formula; method; remark; result
P3112 V6C5(0001) on P63/mmc Os(10-11); r2SCAN+rVV10; -; "work of separation 6.30 J/m²; shortest distance across 1.96 Å; contact potential 0.0584 eV"
CdS(10-10) (P63mc)/Cs2S3(110) (Cmc21) stack; r2SCAN+rVV10; -; "work of separation 0.478 J/m²; shortest distance across 2.58 Å; interface dipole 2.06 eV"
ScF3(110) (Pm-3m)/SrZn2As2(0001) (P-3m1) stack; r2SCAN+rVV10; -; "work of separation 0.519 J/m²; shortest distance across 1.99 Å; interface dipole 1.94 eV"
Ge(100) (Fd-3m)/K3P(0001) (P63/mmc) stack; r2SCAN+rVV10; -; "work of separation 1.20 J/m²; shortest distance across 2.38 Å; interface dipole 2.87 eV"
Si(100) (Fd-3m)/Sr2ZnN2(001) (I4/mmm) stack; r2SCAN+rVV10; -; "work of separation 2.66 J/m²; shortest distance across 1.73 Å; interface dipole 3.57 eV"
NdGa2(10-11) (P6/mmm)/Ag2SeO4(011) (Fddd) stack; r2SCAN+rVV10; this method failed a lab check: work of separation; work of separation 2.15 J/m²
I4/mmm WSi2(001) on Pmn21 Cu2HgSiSe4(010); r2SCAN+rVV10; this method failed a lab check: work of separation; work of separation 1.10 J/m²
Pmc21 ScAlN2(100) [wurtzite (11-20)] on P21/c Ba2Bi2O5(100); r2SCAN+rVV10; -; "work of separation 1.05 J/m²; shortest distance across 1.79 Å; interface dipole 0.861 eV"
Ni3N(0001) (P6322)/Ru(0001) (P63/mmc) stack; r2SCAN+rVV10; -; "work of separation 5.35 J/m²; shortest distance across 2.55 Å; contact potential 0.0435 eV"
F-43m ErNiSb(110) on Fd-3m La2Hf2O7(110); r2SCAN+rVV10; -; "work of separation 0.940 J/m²; shortest distance across 1.98 Å; interface dipole 1.60 eV"
Ir(001) on LaAlO3(11−20) (rhombohedral perovskite structure); r2SCAN+rVV10; this method failed a lab check: a work of adhesion's change between two substrates; "work of separation 1.77 J/m²; work of adhesion (at most twice the metal's surface energy) 1.77 J/m²; contact angle 120 degrees"
Fm-3m Al(100) on C2/c SrGa4O7(110); r2SCAN+rVV10; this method failed a lab check: work of separation; work of separation 1.66 J/m²
RuAl(110)/LaOCl(001) (matlockite type) interface; r2SCAN+rVV10; this method failed a lab check: a work of adhesion's change between two substrates; "work of separation 0.560 J/m²; work of adhesion (at most twice the metal's surface energy) 0.562 J/m²; contact angle 142 degrees"
K2SnCl6(110) (Fm-3m)/BaTiO3(110) (P4mm) stack; r2SCAN+rVV10; -; "work of separation 0.310 J/m²; shortest distance across 2.61 Å; interface dipole -0.352 eV"
P63/mmc NiAs(10-10) on Imm2 Cu2GeTe3(010), fit 2; r2SCAN+rVV10; -; "work of separation 0.678 J/m²; shortest distance across 2.39 Å; contact potential 0.425 eV"
WN(10-12) (P-6m2)/Sc2Te3(001) (Fddd) stack, lattice match 2; r2SCAN+rVV10; this method failed a lab check: work of separation; work of separation 1.52 J/m²
CuI(100) (F-43m)/Ga2O3(100) (C2/m) stack; r2SCAN+rVV10; -; "work of separation 0.363 J/m²; shortest distance across 2.08 Å; interface dipole 0.963 eV"
F-43m AlP(110) on P63mc AlN(11-20); r2SCAN+rVV10; -; "work of separation 1.46 J/m²; shortest distance across 1.85 Å; interface dipole 0.767 eV"
Pnma LaScO3(100) on Pm-3m KZnF3(110); r2SCAN+rVV10; -; "work of separation 2.15 J/m²; shortest distance across 1.94 Å; interface dipole -0.557 eV"
Fm-3m BaO(100) on Pnma GdScO3(100), fit 2; r2SCAN+rVV10; -; "work of separation 1.03 J/m²; shortest distance across 2.18 Å; interface dipole -2.05 eV"
MnIr(110) (P4/mmm)/PrHg(110) (Pm-3m) stack, lattice match 3; r2SCAN+rVV10; -; "work of separation 3.25 J/m²; shortest distance across 2.62 Å; contact potential 1.48 eV"
In4Se3(100) (Pnnm)/BiI3(01-12) (R-3) stack; r2SCAN+rVV10; -; "work of separation 0.520 J/m²; shortest distance across 2.82 Å; interface dipole -0.756 eV"
Sn(100) (I41/amd)/InBi(102) (P4/nmm) stack; r2SCAN+rVV10; -; "work of separation 0.546 J/m²; shortest distance across 2.91 Å; contact potential -0.0492 eV"
ZrNi3(10-11) (P63/mmc)/TaO2(100) (P42/mnm) stack; r2SCAN+rVV10; -; "work of separation 2.57 J/m²; shortest distance across 1.93 Å; contact potential -0.827 eV"